Calculated properties

| Formula | System | Method | Remark | Result |
|---|---|---|---|---|
| HNMe2 adsorbed on bare CoSi2(111), ending in a Si-Co-Si trilayer | molecular adsorption, coverage 0.91 nm⁻² | r2SCAN+rVV10 | not checked against measurements | E_slab+ads − E_slab − E_ads,free -1.53 eV |
| AlH3* + NiCl2* → AlH3Cl* + NiCl* step on the (110) surface of NiAl with mixed Al/Ni termination | - | rev-vdW-DF2 | this method missed its lab check; the saddle has no imaginary mode on a rigid slab; close to its periodic image, so may depend on the cell's size; the saddle is only one stage's, and another may be higher; DFT didn't follow the whole path | reaction barrier referenced to the separately adsorbed reactants 0.14 eV |
| free-standing HfO2 slab (parent phase: monoclinic P21/c, orientation: (100), cation layers: 6) | peroxo groups on both surfaces from 1 additional O per 27 Å² on each | r2SCAN+rVV10 | not checked against measurements | separation of cation layers 1 and 2 (layer 1 at the face with the higher vacuum level) 2.200 Å; separation of cation layers 2 and 3 (layer 1 at the face with the higher vacuum level) 2.782 Å; separation of cation layers 3 and 4 (layer 1 at the face with the higher vacuum level) 2.234 Å; separation of cation layers 4 and 5 (layer 1 at the face with the higher vacuum level) 2.785 Å; separation of cation layers 5 and 6 (layer 1 at the face with the higher vacuum level) 2.205 Å |
| gas-phase DEA pathway from AlCl2(SH) to the fragment anion SH⁻ and its neutral counterpart AlCl2 | - | B2GP-PLYP-D3(BJ)//ωB97X-D3(BJ) | not checked against measurements | thermochemical threshold E_th(0 K) 1.75 eV |
| a-In-Zn-O with an In:Zn atomic ratio of 1:2 | - | DFT-r2SCAN | a learned potential made the glass | average Bader charge of In 1.92 e; average Bader charge of Zn 1.29 e; average Bader charge of O -1.28 e |
| wurtzite Al0.75Sc0.25N with 16.7% La on the cation sublattice | unstressed, disorder represented by a single Al28Sc12La8N48 quasirandom cell | DFT (LDA) | the same calculation in r2SCAN+rVV10 missed its lab check | electromechanical coupling factor kt² 14.6 % |
| 4H-SiC | N–vacancy complex (N_C–V_C), at the energy minimum of the migration path | DFT-HSE06 | a rival form or path lies close; the pair may not be bound; not checked against measurements | relaxation volume ΔV_rel of the +2 charge state, Fermi energy at the valence band edge -4.0 Å³; defect relaxation volume in charge state +2 at E_F = E_CBM -3.2 Å³ |
| the gas-phase reaction SiCl3(CH2CH2CH3) + Si(OSiH3)3 → SiCl2(CH2CH2CH3) + SiCl(OSiH3)3 | second reactant: a molecular model of an E′ centre, which is a threefold Si with an unpaired electron; surface modeled: silica | transition-state theory with Eckart tunneling on PBE0-D3(BJ)//ωB97X-D3(BJ) | not checked against measurements | log10 of the bimolecular rate constant in cm³/(molecule·s) at 100 °C (high-pressure limit) -23.0; log10 of the bimolecular rate constant in cm³/(molecule·s) at 200 °C (high-pressure limit) -21.7; log10 of the bimolecular rate constant in cm³/(molecule·s) at 300 °C (high-pressure limit) -20.8; log10 of the bimolecular rate constant in cm³/(molecule·s) at 400 °C (high-pressure limit) -20.2 |
| bare Co(0001) | MoO2Cl2 adsorbed on a full inhibitor layer of 3-hexyne (bound by hexyne → C6H9* + ½ H2; 3.4 per nm²), less one molecule per cell,, 1.47 nm² cell | r2SCAN+rVV10 | not checked against measurements; the reference layer relaxed to a lower form | ΔE_ads for the molecularly adsorbed state (negative = stable) -2.71 eV |
| substitutional nitrogen impurity (N_O) in amorphous In-Ga-Zn-O of composition In:Ga:Zn = 2:1:3 | at an O site originally bonded to Ga at 1.86 Å, Zn at 1.95 Å, Ga at 1.95 Å, Fermi level at the conduction band minimum, against ½N2 and ½O2 | HSE06 (relaxed in HSE06) | a learned potential made the glass; not checked against measurements, and a related check on crystals missed; one site in one model; the glass itself moved as HSE06 relaxed it | formation energy at charge +1 5.04 eV; formation energy at charge -1 3.56 eV |
| polar orthorhombic HfO2 (space group Pca2_1) with 12.5% of the cations replaced by Gd and 12.5% by Nb | unstressed, disorder represented by a single Hf24Gd4Nb4O64 quasirandom cell | DFT-r2SCAN | not checked against measurements | a-axis length 5.282 Å; lattice constant b 5.067 Å; lattice parameter c 5.097 Å |
| the gas-phase dissociation SiMe2(NEtMe) → SiMe(NEtMe) + CH3 | - | CCSD(T)//ωB97X-D3(BJ) | not checked against measurements | dissociation energy at 0 K 1.99 eV |